Calculations on YZr3Zn4 (R-3m, #166) with r2SCAN meta-GGA yield a colour CIELAB (L*) of 78, a colour CIELAB (a*) of 0.00, a colour CIELAB (b*) of 4 and a colour CIELAB (C*) of 4.
Calculations on Ca3AgGa2 (Cmmm, #65) with r2SCAN meta-GGA yield a colour CIELAB (L*) of 80, a colour CIELAB (a*) of 3, a colour CIELAB (b*) of 7 and a colour CIELAB (C*) of 8.
Calculations on HfTaFe (I4mm, #107) with r2SCAN meta-GGA yield a colour CIELAB (L*) of 80, a colour CIELAB (a*) of 2, a colour CIELAB (b*) of 2 and a colour CIELAB (C*) of 3.
Calculations on Sc2MnAg (P4/mmm, #123) with r2SCAN meta-GGA yield a colour CIELAB (L*) of 71, a colour CIELAB (a*) of 5, a colour CIELAB (b*) of 7 and a colour CIELAB (C*) of 9.
Calculations on BaPdPtZn (R3m, #160) with r2SCAN meta-GGA yield a colour CIELAB (L*) of 72, a colour CIELAB (a*) of 3, a colour CIELAB (b*) of 0.00 and a colour CIELAB (C*) of 3.
With r2SCAN meta-GGA, we obtain for AcMg2In2 (I4/mmm, #139) a colour CIELAB (L*) of 79, a colour CIELAB (a*) of 1, a colour CIELAB (b*) of 3 and a colour CIELAB (C*) of 3.
Calculations on Na6InSn2 (R-3m, #166) with r2SCAN meta-GGA yield a colour CIELAB (L*) of 74, a colour CIELAB (a*) of 2, a colour CIELAB (b*) of -11 and a colour CIELAB (C*) of 11.
With r2SCAN meta-GGA, we obtain for Ca2YSn9 (P4/mmm, #123) a colour CIELAB (L*) of 92, a colour CIELAB (a*) of -1, a colour CIELAB (b*) of 4 and a colour CIELAB (C*) of 5.
Calculations on Ag3SeF2 (Immm, #71) with r2SCAN meta-GGA yield a colour CIELAB (L*) of 61, a colour CIELAB (a*) of 1, a colour CIELAB (b*) of 10 and a colour CIELAB (C*) of 10.
Calculations on TlMo6S8 (R-3) with r2SCAN meta-GGA yield a colour CIELAB (L*) of 70, a colour CIELAB (a*) of 1, a colour CIELAB (b*) of 1 and a colour CIELAB (C*) of 2.
Calculations on Pd3CuSb (P21/m, #11) with r2SCAN meta-GGA yield a colour CIELAB (L*) of 80, a colour CIELAB (a*) of 0.00, a colour CIELAB (b*) of 6 and a colour CIELAB (C*) of 6.
Calculations on Rb3Ag2CaBr9 (P-3m1, #164) with r2SCAN+rVV10 yield a colour CIELAB (L*) of 40, a colour CIELAB (a*) of 6, a colour CIELAB (b*) of 38 and a colour CIELAB (C*) of 38.
With r2SCAN meta-GGA, we obtain for MoCr2C (Cmcm, #63) a colour CIELAB (L*) of 82, a colour CIELAB (a*) of 1, a colour CIELAB (b*) of 2 and a colour CIELAB (C*) of 2.
With r2SCAN meta-GGA, we obtain for NiCuSn2 (P-3m1, #164) a colour CIELAB (L*) of 83, a colour CIELAB (a*) of -2, a colour CIELAB (b*) of -1 and a colour CIELAB (C*) of 2.
Calculations on Sc9Mg5Ni4 (P4/mmm, #123) with r2SCAN meta-GGA yield a colour CIELAB (L*) of 76, a colour CIELAB (a*) of -1, a colour CIELAB (b*) of -2 and a colour CIELAB (C*) of 2.
With r2SCAN meta-GGA, we obtain for Sc4HfRu5 (P4/mmm) a colour CIELAB (L*) of 71, a colour CIELAB (a*) of -5, a colour CIELAB (b*) of 2 and a colour CIELAB (C*) of 5.